Simulation summary

| compound | symmetry | case | method | calculated band gap [eV] |
|---|---|---|---|---|
| C2H6Cl2SO | P21 | at a pressure of 4 GPa | HSE06+D3(BJ) | 3.72 |